Computed values

At the DFT-HSE06 level, the neutral Te vacancy (V_Te) in AgCuIn2Se2Te2 (C2, No. 5) (32-atom supercell, referenced to the pure elements) (remark: doubtful: it includes the strain energy of another functional's geometry) shows an energy of formation of 2.25 eV.
At the optB86b-vdW+U level, EuBi2O4Cl (P4/mmm, No. 123) shows a maximum site-projected spin moment of 5.935 μ_B.
According to DFT-r2SCAN, a neutral S vacancy (next to 1 Cd and 3 Zn) in Cd2Zn3S2Te3 (R3m) (30-atom cell, from the pure elements) has an energy of formation of 2.72 eV.
According to r2SCAN+rVV10, a neutral Fe-on-La antisite (Fe_La) in NaLa2FeO6 (R-3, No. 148) (simulation box of 30 atoms) has a total spin moment per cell of 14 μ_B and a maximum site-projected spin moment of 3.974 μ_B.
At the DFT-HSE06 level, an As atom occupying a Bi lattice site (As_Bi) (next to 1 Sb and 5 Se) in Bi3SbSe3 (P2_1/m, No. 11) (substituted fraction x = 1/12) (remark: doubtful: the cells may differ in a second way, such as a distortion that only some of them made, so their differences needn't come from the stated change) shows a computed width of the largest electronic gap close to EF of 0.882 eV and a computed HOMO-LUMO gap of 0.882 eV.
At the PET-OMat-S (machine-learned potential) level, Sb substituting for Sn in Au7AgIn2Sn2 (C2/m) (1 in 4) shows a substitution energy of 0.25 eV.
According to DFT-r2SCAN, Ag2ZnSiO4 (Pc, No. 7) has a ΔEf of -1.63 eV/atom.
At the DFT-r2SCAN level, Ca2PtPd3Al4 (P-4m2, No. 115) shows a density of states within about 0.4 eV of the Fermi energy of 0.450 states/eV per atom.
At the DFT-r2SCAN level, a Pb atom occupying an As lattice site (Pb_As) in tantalum monoarsenide (TaAs) (I4_1md, No. 109) (substituted fraction x = 1/18) shows a cell length a of 3.466 Å, a lattice constant c of 11.73 Å, a ⟨dNN⟩ (dopant site, 6-fold coordination) of 2.750 Å and a volumetric strain based on volume per atom of 1.468 %.
According to DFT-r2SCAN, TlSe-type InGaTe2 (I4/mcm, No. 140) has a cell length a of 8.539 Å, a lattice constant c of 6.785 Å, a mass density of 5.904 g/cm3, an average nearest-neighbor distance ⟨dNN⟩ of 2.837 Å and a shortest nearest-neighbor distance of 2.652 Å.
At the r2SCAN+rVV10 level, a (100)-oriented Cd5S4Se surface (I-4, No. 82) (film thickness 18.6 Å) shows an ionization energy of 6.06 eV.
At the DFT-PBEsol level, a Mg atom occupying a Zn lattice site (Mg_Zn) in HfPd9Zn2 (P4/mmm, No. 123) (substituted fraction x = 1/4) shows a substitution energy of -0.58 eV.
According to DFT-HSE06, the neutral Sb vacancy (V_Sb) in CuSnSb2 (I-42d, No. 122) (simulation box of 32 atoms) has a density of states within about 0.4 eV of the Fermi energy of 0.438 states/eV per atom.
According to LAK, NbO (Pm-3m) has a density of states within about 0.4 eV of the Fermi energy of 0.349 states/eV per atom.
According to DFT-PBEsol, a (10-10)-oriented NbCo2 surface (P6_3/mmc, No. 194) (film thickness 12.2 Å) has an average nearest-neighbor distance ⟨dNN⟩ of 2.433 Å, a distance between the top and bottom atomic planes of the slab of 10.92 Å and a shortest nearest-neighbor distance of 2.238 Å.
According to DFT-r2SCAN, a (101) surface slab of Y5RuAg4 (~10 Å thick, indexed on the ordered crystal's axes, outermost Ag replaced by Zn) has a workfunction of 3.35 eV.
According to DFT-r2SCAN, Zr4RhCu3 (R-3m, No. 166) has a cell length a of 4.610 Å and a lattice constant c of 22.65 Å.
According to DFT-HSE06, a (11-20)-oriented LaNiSi2 surface (R-3m, No. 166) (film thickness 3.9 Å) (remark: doubtful: it includes the strain energy of another functional's geometry) has a surface energy of 1.38 J/m².
According to DFT-PBEsol, a (001)-oriented Ta2WMn surface (Pmma, No. 51) (film thickness 8.8 Å) has a workfunction of 4.92 eV.
At the DFT-PBEsol level, a Cd atom occupying a Co lattice site (Cd_Co) (12-fold site) in gamma′-tetracobalt nitride (substituted fraction x = 1/32) shows a density of states within about 0.4 eV of the Fermi energy of 1.141 states/eV per atom, a spin polarization near EF of -64.78 % and a maximum site-projected spin moment of 1.970 μ_B.
According to r2SCAN-L, HfZr2Se3S3 (Cm, No. 8) (remark: doubtful: it includes the strain energy of another functional's geometry) has a ΔEf of -1.63 eV/atom.
According to HSE12s, a (100) surface slab of CaRuCuSi2 (≈8-Å-thick layer) has a density of states within about 0.2 eV of the Fermi energy of 0.451 states/eV per atom.
According to DFT-r2SCAN, Sc2HfP2 (P4/mbm, No. 127) has a density of states within about 0.2 eV of the Fermi energy of 0.738 states/eV per atom.
According to HISS, VAu (P21/m) has a density of states within about 0.2 eV of the Fermi energy of 0.513 states/eV per atom and a mean magnitude of the group velocity on the Fermi surface of 5.268 10⁵ m/s.